Computed values

Formula	System	Theory	Remark	Result
amorphous HfSiO4	reaction Si-O + H2O → Si-OH + H-O of one molecule with one Si-O bond, at one 1.61 Å bond picked as typical, with the attacked Si bonded to 4 O, and the leaving O to 1 Si and 2 Hf at angles of 96° and 159° to the bond, at the transition state	r2SCAN+rVV10	a learned potential made the glass; other bonds change too; the attacked bond doesn't fully break	distance from the attacked Si to the leaving O 1.68 Å; distance from the attacked Si to the molecule's O 2.78 Å; distance from the molecule's O to the transferred H 1.64 Å; distance from the leaving O to the transferred H 1.01 Å
[Ti(OH)4(H2O)2] (solvent: water)	six-coordinate octahedral, total spin 0	B3LYP-D4/C-PCM with 12 explicit outer waters	-	mean bond length from Ti to hydroxide 1.876 Å; mean bond length from Ti to water 2.389 Å; mean number of hydrogen bonds donated to the outer waters 7; mean number of hydrogen bonds accepted from the outer waters 6
amorphous ternary oxide containing indium and zinc in a mole ratio of 1 to 3	O atom (bonded to 1 In and 3 Zn; to 1 In and 2 Zn without the defect; 3.33 Å from the defect) at interstitial H (charge -1; as a hydroxyl; nearest metals Zn at 2.3 Å, Zn at 2.3 Å, Zn at 2.4 Å, Zn at 2.5 Å and Zn at 2.7 Å)	LAK on r2SCAN geometries	such values missed their lab check; a learned potential made the glass; it may ionize in a larger cell; metals trap two of the electrons, and in HSE06 such forms are almost never as stable as charge +1; includes a lasting rearrangement of the glass	quadrupole coupling C_Q of ¹⁷O -3.00 MHz
an extra Mg atom in porous organosilicate glass (SiCOH) with two methyl groups to three Si	charge +2, mean over cells	HSE06 on r2SCAN geometries	not checked against measurements; the glass is a bond-switching model	barrier to migrate 10 Å from its lowest site 1.89 eV
gas-phase reaction SnEt4 → SnHEt3 + C2H4	-	PBE0-D3(BJ)	not checked against measurements	reaction enthalpy at 298 K 119.8 kJ/mol; reaction entropy at 298 K and 1 bar 165 J/(mol K)
the gas-phase reaction [SnF2]2 → 2 SnF2	-	PBE0-D3(BJ)	-	dissociation enthalpy at 298 K 150.0 kJ/mol; reaction entropy at 298 K and 1 bar 169 J/(mol K)
orthorhombic Pca2_1 HfO2 doped with Sn on 6.25% of the cation sites, with uncompensated vacancies on 3.12% of the O sites	0 GPa, Hf30Sn2O62 quasirandom supercell, single configuration	r2SCAN+rVV10	not checked against measurements	Hill bulk modulus 198 GPa; Hill shear modulus 108 GPa
amorphous In-Ga-Zn-O (In:Ga:Zn = 3:1:2)	O atom (bonded to 2 In and 1 Ga; 3.52 Å from the defect) at an O vacancy (charge +2; the missing O was bonded to 1 In, 1 Ga and 2 Zn; nearest metals Ga at 1.9 Å, In at 2.4 Å, Zn at 2.4 Å, Zn at 2.9 Å and Zn at 3.0 Å)	r2SCAN	not checked against measurements; a learned potential made the glass; includes a lasting rearrangement of the glass; without the cell's charged background, about 0.2 eV higher per unit of positive charge; with the core hole its sign may differ	initial-state O 1s binding-energy shift (relative to its element's mean in the defect-free film) 0.23 eV; initial-state O 1s binding-energy shift (relative to the same atom without the defect) 0.03 eV
clean Co(0001)	surface Co atom (bonded to 9 Co, and to F of the adsorbate; 0.1 Å above the adsorbate-free surface's top heavy atom; one of 3 alike) beside intact adsorbed MoF6, areal coverage of 1.19 per square nanometer	r2SCAN on r2SCAN+rVV10 geometries	at best metastable, as a reacted form is lower	Bader charge of Co (ground state) 0.19 e; Bader charge of Co (with the core hole, counting its charge) 0.06 e; local spin moment of Co (ground state) 1.88 μB; local spin moment of Co (with the core hole) 0.57 μB
free-standing (101)-cut membrane of rutile-structured SnO2 (P42/mnm) comprising 5 cationic layers	adsorbate-free	r2SCAN+rVV10	not checked against measurements	surface energy (mean of both faces) 1.9 J/m²; energy relative to the bulk rutile (P42/mnm) phase 655.9 meV per cation; magnitude of the difference between its faces' vacuum levels 0.00 eV
OH-terminated amorphous SiO2 (4.1 OH nm⁻²)	band of the symmetric Si-O stretch of O bonded to C and Si (mixed with the skeletal bend at Si bonded to C and three O; one mode per cell) at the reacting site after the step O-H* + SiPh(OMe)3 → O-SiPh(OMe)2* + MeOH, cell area 1.5 nm²	rev-vdW-DF2	one small patch, and a learned potential made the glass; the product may have lower forms	mean length of the stretching bonds 1.661 Å
single zinc solute atom on a substitutional site 4.6 Å below the (100) surface of molybdenum	-	rev-vdW-DF2	this method missed its lab check on pure metals	substitution energy (Zn taken from solid Zn, Mo returned to solid Mo) 0.87 eV
cyclo[CH(SiH3)CHCHCHCH] adsorbed on Si-terminated C49-TiSi2(021) (axes a < c < b)	-	optB88-vdW//rev-vdW-DF2	the same calculation in rev-vdW-DF2 missed its lab check on binding energies	harmonic free energy of adsorption at 10 Pa (200 °C) 0.07 eV; harmonic free energy of adsorption at 10 Pa (300 °C) 0.41 eV; harmonic free energy of adsorption at 10 Pa (400 °C) 0.74 eV
gas-phase oxidative addition of CH3OH to RhCl(PF3)2 to form RhH(CH3O)Cl(PF3)2	-	transition-state theory with Eckart tunneling on PW6B95-D3(BJ)//ωB97X-D3(BJ)	the same calculation in ωB97M-V missed its lab check on rates; may be far slower at low pressure	log10 of the rate constant in cm³ molecule⁻¹ s⁻¹ (100 °C, high-pressure limit) -25.3; log10 of the rate constant in cm³ molecule⁻¹ s⁻¹ (200 °C, high-pressure limit) -23.0; log10 of the rate constant in cm³ molecule⁻¹ s⁻¹ (300 °C, high-pressure limit) -21.5; log10 of the rate constant in cm³ molecule⁻¹ s⁻¹ (400 °C, high-pressure limit) -20.4
TiN(100) (clean surface)	reaction [C5H4N]* + MoCl5 → Cl* + [C5H4N]MoCl4* at a full inhibitor layer of pyridine (bound by pyridine → C5H4N* + ½ H2; 4.5 per nm²), less one molecule per cell,, cell footprint 1.78 nm², gas pressure set to 10 Pa	transition-state theory on optB88-vdW//r2SCAN+rVV10	not checked against measurements; in the adsorbed product the ligand only bridges to the surface; other bonds change too; the product can fall back, so it assumes a further step that takes 1 s; with estimated vibrations	log10 of the net rate per site in s⁻¹, ignoring competing reactions (250 °C) -10.7; log10 of the net rate per site in s⁻¹, ignoring competing reactions (400 °C) -8.3; log10 of the net rate per site in s⁻¹, ignoring competing reactions (550 °C) -6.8
SiCl4 adsorbed on bare TiC(100)	coverage 0.82 per nm², intact	vdW-DF2	-	shortest bond from adsorbate Si to surface C 1.84 Å
amorphous In-Ga-Zn oxide (In:Ga:Zn = 1:1:4)	O atom (of a hydroxyl; neighbours Zn at 2.00 Å (which has 4 O), Zn at 2.03 Å (4 O), Zn at 2.08 Å (6 O); H at 1.002 Å; 1.0 Å from the defect) at interstitial H (charge +1; as a hydroxyl; nearest metals Zn at 2.4 Å, Zn at 2.4 Å, Zn at 2.5 Å, Zn at 2.7 Å and Zn at 2.8 Å)	LAK on r2SCAN geometries	such values missed their lab check; a learned potential made the glass	quadrupole coupling C_Q of ¹⁷O -4.79 MHz; field-gradient asymmetry η 0.27
gas-phase reaction Al(hfac)(CH3)2 → Al(hfac)(CH2) + CH4	hfac: hexafluoroacetylacetonate	r2SCAN+rVV10//PBE0-D3(BJ)	not checked against measurements; a ground state's spin is unsure	reaction enthalpy at 298 K 218.3 kJ/mol
gas-phase dissociation Mo(NtBu)2(NMe2)2 → Mo(NtBu)2(NMe2) + NMe2	-	r2SCAN-D4//ωB97X-D3(BJ)	not checked against measurements	bond dissociation energy at 0 K 3.06 eV
amorphous ternary oxide containing indium and zinc in a mole ratio of 1 to 1	O atom (bonded to 3 In; to 4 In without the defect; 1.87 Å from the defect) at an O vacancy (charge +2; the missing O was bonded to 4 In; nearest metals In at 1.8 Å, In at 2.3 Å, In at 2.7 Å, In at 2.7 Å and In at 3.4 Å)	HSE06 on r2SCAN geometries	such values missed their lab check; a learned potential made the glass; the structure isn't a minimum in HSE06; includes a lasting rearrangement of the glass	quadrupole coupling C_Q of ¹⁷O 3.99 MHz
perovskite-structured LaScO3	epitaxial (001) film, +2% in-plane biaxial strain, P21/m symmetry, axes apc ≤ bpc	PBEsol	the same calculation in PBEsol on the r2SCAN+rVV10 structure missed its lab check	optical permittivity along a 5.11; optical permittivity along b 4.94; optical permittivity along c 5.12
TiO2:Gd,H (rutile, 1 Gd_Ti + 1 H_i in 8 f.u.)	lowest-energy configuration found, zero stress, space group P1	HSE06 on r2SCAN+rVV10 geometries	not checked against measurements; 4f levels left out	calculated band gap 3.8 eV
interstitial H2O (molecular or as 2 OH) in a-In-Ga-Zn-O with In:Ga:Zn = 1:1:2	at a site beside a void where it rests at charge 0 as two hydroxyls, with O bonded to Ga at 1.89 Å, Zn at 2.05 Å, and O bonded to Ga at 1.91 Å, In at 2.11 Å	HSE06 (relaxed in HSE06)	a learned potential made the glass; not checked against measurements, and a related check on crystals missed; one site in one model; includes a lasting rearrangement of the glass	energy as two hydroxyls less that as the whole molecule -0.25 eV
cyclo[CCHCHCHCHCH]* -> cyclo[CCCHCHCHCH]* + H* on Al-terminated RuAl(100)	-	r2SCAN+rVV10//rev-vdW-DF2	the same calculation in rev-vdW-DF2 missed its lab check	activation barrier from the adsorbed reactant 1.30 eV